Simulation summary

CaBi4S7 in Cm was studied in r2SCAN+rVV10, where its formation energy equals -0.77 eV/atom.
Within r2SCAN+rVV10, P in Pm is found to have a formation energy of 0.09 eV/atom. Measurements on P (phase not stated) find a formation enthalpy of -4.2 kcal/mol (relative to solid P4).
Within r2SCAN, Al2CO in Pna2_1 is found to have a formation energy of -1.43 eV/atom.
CuIrF6 in P-1 was studied in r2SCAN, where its formation energy equals -1.73 eV/atom.
GeTaF7 in P21 was studied in r2SCAN+rVV10, where its formation energy equals -3.07 eV/atom.
Na4OBr2 in I4/mmm was studied in r2SCAN, where its formation energy equals -1.63 eV/atom.
Within r2SCAN, w-BAs is found to have a formation energy of -0.09 eV/atom.
Within r2SCAN+rVV10, Sn2O3 in R-3 is found to have a formation energy of -1.67 eV/atom.
LuCu2O4 in I4_1/a was studied in r2SCAN, where its formation energy equals -1.89 eV/atom.
KZnAs in P6_3/mmc was studied in r2SCAN+rVV10, where its formation energy equals -0.59 eV/atom.
layered perovskite Rb2MgF4 was studied in r2SCAN, where its formation energy equals -3.37 eV/atom.
Ba3SrSn4O12 in Pmmm was studied in r2SCAN, where its formation energy equals -2.46 eV/atom.
K2Zn4Mn2Si4O15 in Imm2 was studied in r2SCAN+U, where its formation energy equals -2.46 eV/atom.
Within r2SCAN, alpha-NiS in P63/mmc is found to have a formation energy of -0.49 eV/atom. Experimentally, it has a formation enthalpy of -92.8 kJ/mol (NiAs type, 298 K).
Mn2FeNbO6 in R3 was studied in r2SCAN+U, where its formation energy equals -2.30 eV/atom.
Bi2Sn3Se6 in R-3m was studied in r2SCAN+rVV10, where its formation energy equals -0.44 eV/atom.